{"formula": "(0001)-oriented α-Al2O3 with a hydroxylated surface, 15.3 bridge-bonded OH per nm²", "case": "reaction O-H* + O-SiH2Cl* → (O)2SiH2* + HCl (later ligand exchange; following O-H* + SiH2Cl2 → O-SiH2Cl* + HCl; the grafted Si is bonded to one O of the surface), 1.37 nm² supercell", "xc": "RPBE//r2SCAN+rVV10", "remark": "not checked against measurements", "reaction energy to separated products at the most favourable site found [eV]": 0.41}
{"formula": "Hf2Si2O5N2 glass", "case": "reaction Si-O + NH3 → Si-NH2 + H-O of one molecule with one Si-O bond, at one representative 1.65 Å bond, attacked Si coordinated to 2 O and 2 N, leaving O coordinated to 1 Si and 2 Hf at 85° and 133° to that bond", "xc": "r2SCAN+rVV10", "remark": "this method missed its lab check on reaction energies; a learned potential made the glass; other bonds change too; the search is unsure in glasses with a metal; includes a lasting rearrangement of the glass", "energy of reaction from the separated gas molecule and glass, negative when energetically favored [eV]": 1.29}